Calculated properties

Calculations on a freestanding sheet of ordered InTe0.5Se0.5 (R3m, #160) (1 layer) with r2SCAN+D3(BJ) yield a computed bandgap energy of 1.58 eV.
With hybrid DFT (HSE06), we obtain for a freestanding sheet of tetradymite-type Sb2SeTe2 (2 layers) a CBM depth below vacuum of 4.31 eV.
With DFT (PBEsol), we obtain for Ge3Pd4Pt2 (Amm2, #38) (remark: doubtful: it includes the strain energy of another functional's geometry) an enthalpy of formation of -0.53 eV/atom.
With DFT (PBEsol), we obtain for the (010) surface of HfTa2Nb2C5 (Cm) (6.7 Å film) a mean nearest-neighbour distance of 2.156 Å, a slab thickness d between the centres of the outermost atoms of 4.594 Å and a minimum distance between any two atoms of 2.075 Å.
With GLLB-SC, we obtain for Pb3SSeTe (I4mm, #107) a computed lowest direct bandgap of 0.816 eV.
With DFT (PBE), we obtain for a (100)-oriented Al2NiPt surface (P2_1, #4) (9.5 Å film) (remark: doubtful: it includes the strain energy of another functional's geometry) a surface energy per unit area of 1.51 J m⁻².
With DFT (PBEsol), we obtain for a freestanding sheet of Ge2S5Sc2 a valence band maximum below the vacuum level of 5.93 eV.
With DFT (r2SCAN), we obtain for InN3ScY (Imm2, #44) a cell parameter a of 3.327 Å, a cell parameter along the b axis of 4.728 Å, a lattice constant c of 9.891 Å, a mass density of 6.206 g/cm³, a mean nearest-neighbour distance of 2.303 Å and a minimum distance between any two atoms of 2.275 Å.
Calculations on Ag3Co (Pm-3m, #221) with WC (remark: doubtful: it includes the strain energy of another functional's geometry) yield a ΔE_mix vs. Fm-3m Ag and Fm-3m Co of 389.7 meV/atom.
With PBE+D3(BJ), we obtain for a (10-10)-oriented GaInO3 II surface (5.8 Å film) a valence band maximum below the vacuum level of 6.20 eV.
With PBE+D3, we obtain for a (101)-oriented defect stannite In2Se4Zn surface (10.2 Å film) a valence band maximum below the vacuum level of 5.75 eV.
Calculations on a freestanding sheet of O4SSn (Pnma, #62) (1 layer) with r2SCAN+rVV10 yield a computed bandgap energy of 4.80 eV.
Calculations on HfS4Sn (C2/m, #12) with DFT (PBEsol) yield an average DOS within approximately ±0.2 eV of the Fermi level of 0.088 states/eV per atom.
Calculations on the Bi_Mn defect in K2MnTe2 (C2/c, #15) (1 in 6) with DFT (PBE) yield a total spin magnetic moment of the cell of 26 μB and a maximum atom-resolved spin moment of 4.215 μB.
Calculations on the N_S defect in orthorhombic GeS (1 in 16) with MACE-MPA-0 (machine-learned potential) (remark: doubtful: it includes the strain energy of another functional's geometry) yield a substitutional energy of 1.59 eV.
Calculations on a slab model of the (110) surface of ClCs (about 14 Å thick, with I for the outermost Cl) with PBE0+D3(BJ)-ATM yield a CBM depth below vacuum of 0.95 eV.